In2O3 (amorphous), reaction In-O + NH3 → In-NH2 + H-O of one molecule with one In-O bond, isolated glass, no molecule, typical In–O bond 2.16 Å, attacked In with 6 O, leaving O bonded to 4 In, angles to the bond 100°, 110° and 127° by r2SCAN+rVV10 (remark: a learned potential made the glass) => Bader charge of the attacked In 1.92 e, Bader charge of the leaving O -1.28 e